First-principles data

| compound | space group | method | result |
|---|---|---|---|
| NpH2Br8 | C2/m | r2SCAN+rVV10 | magnitude of the Np spin magnetic moment with spin-orbit coupling 1.48 Bohr magnetons |
| Pd2Pt3 | I4/mmm | DFT (r2SCAN) | magnitude of the Pd spin magnetic moment with spin-orbit coupling 0.00 Bohr magnetons; magnitude of the Pt spin magnetic moment with spin-orbit coupling 0.00 Bohr magnetons; net μ_spin (SOC) 0.00 μB per formula unit |
| Gd3Mg3PtGe2 | P-62m | DFT (r2SCAN) | magnitude of the Gd spin magnetic moment with spin-orbit coupling 7.10 Bohr magnetons |
| BaMnSn2F8 | P-1 | r2SCAN+U+rVV10 | magnitude of the Mn spin magnetic moment with spin-orbit coupling 4.19 Bohr magnetons |
| Li4Re3O8 | R-3m | DFT (r2SCAN) | magnitude of the Re spin magnetic moment with spin-orbit coupling 0.47 Bohr magnetons |
| Sr4Bi4Mn2Nb4O23 | C2/m | r2SCAN+U | magnitude of the Mn spin magnetic moment with spin-orbit coupling 3.11 Bohr magnetons |
| HfZrFeSi2 | C2/m | DFT (r2SCAN) | magnitude of the Fe spin magnetic moment with spin-orbit coupling 1.75 Bohr magnetons |
| CoPt14Zn | Amm2 | DFT (r2SCAN) | magnitude of the Co spin magnetic moment with spin-orbit coupling 2.29 Bohr magnetons |